* a-InGaZnO4 model prepared by cooling at 270 K/ps, Ga atom (bonded to 4 O at 1.84 to 1.91 Å), sample 5, generated by quenching, no defect introduced: HSE06 on r2SCAN geometries (remark: such values missed their lab check; a learned potential made the glass) C_Q (e²qQ/h) of ⁷¹Ga 18.7 MHz
* α-quartz SiO2(0001) with a surface F density of 9.7 nm⁻², etch step (*O)2SiF2 + CF4(g) → (*O)SiF3 + *OCF3 (CF4 breaking the Si-O back bond), computational cell spanning 1.44 nm² in the surface plane: RPBE//r2SCAN+rVV10 (remark: not checked against measurements) energy of adsorption before reaction (negative = favourable) 0.14 eV, product energy relative to the separated reactants 2.81 eV, reaction energy from separated reactants to product at the most favorable site found 2.34 eV
* COOH(ads) → COH(ads) + O(ads) on the Cu(111) surface: harmonic transition-state theory on RPBE//rev-vdW-DF2 (remark: probably too high; only an estimate, as no saddle converged) log10 k_fwd (s⁻¹) at 200 °C -10.0, log10 k_fwd (s⁻¹) at 300 °C -5.8, log10 k_fwd (s⁻¹) at 400 °C -2.9, 300 °C reverse rate constant per site at unit coverages, log10(k/s⁻¹) 8.0
* asymmetric Σ51 (1 -4 0)/(-10 -2 7) grain boundary (48.9°) in bcc Mo with an interstitial C atom, MLIP stability rank 10/123 (rank 1 most stable), solute coverage 0.81 atoms/nm²: r²SCAN (remark: the solute changed the boundary's structure) smallest distance between an carbon atom and any molybdenum atom 2.07 Å, q_Bader(C solute) -1.54 e, atomic volume of the C solute (Voronoi) 10.2 Å3